First-principles data

With PBEsol ΔSCF on r2SCAN+rVV10 geometries, we obtain for an N atom (in C8H24N4Ta; bonded to 2 C and Ta; accepting an H bond from O; one of 2 alike) of the adsorbed product of the step O-H* + Ta(NMe2)5 → O-Ta(NMe2)4* + HNMe2 on hydroxylated cubic bixbyite In2O3(111) (3.4 bridging OH/nm²) (surface coverage 0.56 nm⁻²) (remark: not checked against measurements; the product may have lower forms) a core-level N 1s binding-energy shift relative to N bonded to 2 C and Ta in gaseous Ta(NMe2)5, a mean over 5 such atoms of -0.55 eV.

Calculations on an O atom (bonded to 1 Ga and 3 Zn; 3.01 Å from the defect) at an O vacancy (charge +2; the missing O was bonded to 1 Ga and 3 Zn; nearest metals Zn at 2.2 Å, Zn at 2.3 Å, Zn at 2.3 Å, Ga at 2.7 Å and Zn at 3.2 Å) in amorphous In-Ga-Zn oxide (In:Ga:Zn = 1:1:2) with HSE06 on r2SCAN geometries (remark: such values missed their lab check; a learned potential made the glass) yield a ¹⁷O quadrupole coupling constant (C_Q) of 2.36 MHz.

With r2SCAN + transition-state theory, we obtain for amorphous indium zinc oxide (In:Zn = 2:1 in atomic ratio) with interstitial hydrogen (site-averaged value) (remark: a learned potential made the glass; not checked against measurements; leaves out hops that are too fast for the theory, which lowers the mean) a lg(k/s⁻¹) of the lowest-barrier H⁺ hop to a different O at 400 °C, charge state +1 of 8.3.

Calculations on a Pd dopant on a Si site in tetragonal WSi2 in I4/mmm with r2SCAN meta-GGA (remark: not checked against measurements; may not be converged with the cell's size) yield a solution energy of Pd relative to bulk Pd and bulk Si of 1.93 eV.

With G0W0@ωB97X-D3(BJ)//ωB97X-D3(BJ), we obtain for gaseous Li(allyl) (name: (allyl)lithium) (remark: not checked against measurements) a binding energy of occupied level 2, counted from the highest, with levels of like energy grouped of 10.7 eV, a binding energy of occupied level 3, counted from the highest, with levels of like energy grouped of 12.2 eV, a binding energy of occupied level 4, counted from the highest, with levels of like energy grouped of 12.7 eV, a binding energy of occupied level 5, counted from the highest, with levels of like energy grouped of 14.0 eV, a binding energy of occupied level 6, counted from the highest, with levels of like energy grouped of 15.4 eV and a binding energy of occupied level 7, counted from the highest, with levels of like energy grouped of 17.8 eV.

With r2SCAN+rVV10//rev-vdW-DF2, we obtain for CHC adsorbed on (110)-oriented, Al/Ir-terminated IrAl after predeposition of 15.6 Al atoms per nm² (in-plane cell area 1.02 nm²) (remark: the same calculation in rev-vdW-DF2 missed its lab check on clean surfaces) a formation energy (reference species: CH4(g), H2(g)) of 3.59 eV and an adsorption energy difference from the bare surface (positive if weaker) of 0.57 eV.

With r2SCAN meta-GGA, we obtain for an O atom (bonded to 1 In and 2 Ga; 3.63 Å from the defect) (the lower in shift of 2 such) at an O vacancy (charge 0; the missing O was bonded to 3 Ga; nearest metals Ga at 1.4 Å, Ga at 1.6 Å, Ga at 2.8 Å, Ga at 3.2 Å and Ga at 3.4 Å) in amorphous indium-gallium oxide (1:5 In:Ga) (remark: not checked against measurements; a learned potential made the glass; with the core hole its sign may differ) an O 1s binding energy shift without final-state effects, relative to the O average in the defect-free film of -0.62 eV and a defect-induced initial-state shift in the O 1s binding energy of the same atom of -0.06 eV.

Calculations on migration of the H atom deeper into Pd at its (111) surface (most weakly bound H of a 15.1 atoms/nm² adlayer (9 per cell), others left on the surface, from its most stable site ≤2.15 Å deep to the most stable one 2.15–4.3 Å deep, no tunneling) with BEEF-vdW + harmonic transition-state theory on rescaled rev-vdW-DF2 geometries and vibrations (remark: not checked against measurements) yield a lg(k/s⁻¹) at 200 °C of 10.2, a lg(k/s⁻¹) at 300 °C of 10.6 and a lg(k/s⁻¹) at 400 °C of 10.9.